DFT results

Within r2SCAN+D3(BJ), Nb2PtS4Se2 (No. 156) is found to have a formation energy of -0.9 eV/atom.
Within optB88-vdW, SrMgPtGe2 (No. 119) is found to have a formation energy of -0.7 eV/atom.
Within LDA, HgAl2Se2 (No. 166) (remark: doubtful: it relaxed to a cell whose proportions differ from the given one's by over 8%) is found to have a formation energy of -0.4 eV/atom.
TaHfW4Mo2 (P-4m2) was studied in r²SCAN, where its formation energy equals -0.1 eV/atom.
BaCaS4 (No. 13) was studied in MACE-MPA-0 (machine-learned potential), where its formation energy equals -1.3 eV/atom.
Ba3AlO (No. 221) was studied in TM, where its formation energy equals -1.1 eV/atom.
Within LDA, MgCd2Zn2S5 (No. 160) (remark: doubtful: it includes the strain energy of another functional's geometry) is found to have a formation energy of -0.9 eV/atom.
Ti2GaO (R3m) was studied in LDA, where its formation energy equals -1.7 eV/atom.